First-principles data

With rigid-ion Morse (force field), we obtain for GeSnO4 (Cmmm) a volume of 10.6 Å³ per atom. With Stillinger-Weber (force field), we obtain for a freestanding sheet of WSeTe (ΔL/L0 = +2% along the in-plane direction orthogonal to a shortest lattice vector, other dimensions clamped) an E_strained − E_unstrained of 4.414 meV per atom and an in-plane uniaxial stress (+ tensile, − compressive) of 2.068 N/m. With DFT (PBEsol), we obtain for tetragonal MnFeAs (P4/nmm, No. 129) (+1.5% biaxial strain in (001), no Poisson relaxation) an average nearest-neighbor distance of 2.385 angstrom, a shortest bond length from Fe to its first coordination sphere of 2.350 angstrom and a d_max from Fe to its first coordination shell of 2.636 angstrom. Calculations on a freestanding sheet of LaNbSe6 with DFT (LDA) yield a formation energy of -0.82 eV/atom. Calculations on cubic Fe4P (Pm-3m, No. 221) with DFT (LDA) (remark: doubtful) yield a total magnetic moment per atom of 1.43 μB/atom. With PET-OMat-S (machine-learned potential), we obtain for Fe2Co7Mn (P3m1) (remark: without LO-TO splitting) a maximum zone-center phonon frequency (no LO-TO splitting) of 268 cm⁻¹. Calculations on HfTi5N6 (P-31m) with MACE-MPA-0 (machine-learned potential) yield a volume of 10.3 Å³ per atom. With PET-MAD-S 1.6 (machine-learned potential), we obtain for rhombohedral CaAgScN2 (R3m, No. 160) an elastic stiffness constant C44 of 28.57 GPa, a VRH Poisson's ratio of 0.317, a polycrystalline longitudinal elastic wave velocity vl of 5.223 km s⁻¹, a polycrystalline transverse sound velocity of 2.705 km s⁻¹ and an elastic Debye temperature θD of 366.3 K.